{"compound": "the coincidence interface of Mo(110) with Ti-terminated TiN(111)", "system": "matched at 14:13 surface cells, rotated by 0.8°, TiN strained by 0.2% and -2.7%", "method": "r2SCAN meta-GGA", "remark": "an idealized interface", "lowest formation energy of an interfacial Mo vacancy (against bulk Mo) [eV]": 2.84, "lowest formation energy of an interfacial Mo interstitial (against bulk Mo) [eV]": 5.13}